First-principles data

r2SCAN meta-GGA predicts that the YRuSn2(001) surface [Cmcm] (7.4 Å film) has a D(E) averaged from about 0.2 eV below to about 0.2 eV above E_F of 0.551 states/eV per atom.

PBEsol+DMFT predicts that Pd2CoNiSb8 [P-1] has a highest long-lived on-site d-electron moment in the paramagnetic (PM) phase of 0.095 μ_B, a maximum equal-time d-shell moment of 1.343 μ_B and a ratio of the quasiparticle effective mass to the band mass of 1.077.